Calculations on Si on B's site next to a vacancy of B in h-BN [P63/mmc] (at the measured lattice, charge 0, atom: B with 2 N at 1.41 to 1.44 Å and 1 Si at 2.00 Å, 2.0 Å from the defect) with HSE06 ΔSCF on r2SCAN geometries (remark: such values missed their lab check, which had only other elements) yield a ΔBE(B 1s) vs. defect-free bulk of -1.26 eV. With r2SCAN ΔSCF, we obtain for a pair made of a B-for-C substitution and a Cl-for-C substitution in 4H-SiC (4H polytype, charge -2, on the C site with 4 Si at 1.88 to 1.90 Å and the C site with 4 Si at 1.89 Å, atom: B with 4 Si at 1.86 to 1.92 Å, part of the defect) (remark: such values missed their lab check, which had only other elements) a B 1s XPS chemical shift vs. B on the Si site (q = -1) of -3.81 eV, an initial-state component of the B 1s XPS chemical shift, referenced to boron substituting for silicon in the -1 charge state of -3.58 eV and a final-state screening term in ΔEB(B 1s) relative to B_Si(q = -1) of -0.23 eV. Calculations on a B atom (in B2H5; bonded to 3 H and B, and to 3 W of the surface) of the adsorbed product of the step B2H6 → H* + B2H5* (B2H6 dissociates at its B-H bond) on bare W(110) slab (coverage 0.88 per nm²) with RPBE ΔSCF on r2SCAN+rVV10 geometries (remark: not checked against measurements; the product may have lower forms) yield a B 1s CLS (reference: B bonded to 4 H and B in B2H6 gas, adsorbate-free surface WF added) of -2.42 eV.